Q: What does HSE12 give for cubic Ag3 O4 Sb1 [P-43n, No. 218] (under uniaxial strain of -2% in the [110] direction)?
A: The ΔE vs. the undeformed cell is 0.613 meV per atom and the stress along the uniaxial loading direction (positive for tension) is -0.597 GPa.

Q: What does PBEsol give for orthorhombic Ca2 S1 Se2 Sn1 [Imm2, No. 44] (biaxially strained by +1.5% in the (001) plane)?
A: The ΔE vs. the undeformed cell is 3.651 meV per atom and the avg. in-plane stress (+ = tension) is 1.526 GPa.

Q: What does PET-MAD-S 1.6+D3(BJ) (machine-learned potential) give for stannite Cu2HgSiTe4 [I-42m, No. 121] (biaxially strained by +3% in the (110) plane)?
A: The ΔE vs. the undeformed cell is 15.34 meV per atom and the avg. in-plane stress (+ = tension) is 2.842 GPa.

Q: What does PET-OMat-S (machine-learned potential) give for tetragonal Au1 Ge1 In2 Sr1 [I4mm, No. 107] (under uniaxial strain of -0.5% in the [110] direction)?
A: The ΔE vs. the undeformed cell is 0.103 meV per atom and the stress along the uniaxial loading direction (positive for tension) is -0.293 GPa.

Task: estimate the vdW-DF result for delta-AuSn ((0001) plane strained biaxially by +2.4%, remaining dimensions unchanged) (remark: doubtful).
Answer: ΔE vs. the undeformed cell 9.787 meV per atom

Q: What does LDA give for CaO [P63/mmc] (+0.75% biaxial strain in the (0001) plane)?
A: The ΔE vs. the undeformed cell is 1.378 meV per atom and the avg. in-plane stress (+ = tension) is 2.238 GPa.

Q: What does rigid-ion Morse (force field) give for tetragonal Ge1 O4 Ti1 [I-4m2, No. 119] ((001) plane strained biaxially by +2.4%, remaining dimensions unchanged)?
A: The ΔE vs. the undeformed cell is 19.39 meV per atom and the avg. in-plane stress (+ = tension) is 11.13 GPa.

Task: estimate the r2SCAN result for ceria (CeO2) [Fm-3m] (+1.5% biaxial strain in the (111) plane, other dimensions held).
Answer: ΔE vs. the undeformed cell 6.467 meV per atom and avg. in-plane stress (+ = tension) 5.782 GPa

Task: estimate the AM05 result for delafossite CuAlO2 [R-3m] (+1% uniaxial strain along [0001]).
Answer: ΔE vs. the undeformed cell 1.484 meV per atom and stress along the uniaxial loading direction (positive for tension) 5.157 GPa

Task: estimate the PET-OMat-S (machine-learned potential) result for tetragonal As2 Cd1 Sn1 [P-4m2, No. 115] (biaxially strained by -1.2% in the (001) plane).
Answer: ΔE vs. the undeformed cell 1.626 meV per atom and avg. in-plane stress (+ = tension) -0.766 GPa

Task: estimate the rVV10 result for monoclinic ordered In1.5Al0.5S3 [Cm, No. 8] (+1.2% [100]/[010] shear strain) (remark: doubtful: the cells may differ in a second way, such as a distortion that only some of them made, so their differences needn't come from the stated change).
Answer: ΔE vs. the undeformed cell -0.877 meV per atom and shearing stress 0.038 GPa

Task: estimate the PET-OMAD-S (machine-learned potential) result for MgZn3Se3Te [Amm2] (+3% biaxial strain in the (001) plane).
Answer: ΔE vs. the undeformed cell 7.790 meV per atom and avg. in-plane stress (+ = tension) 1.654 GPa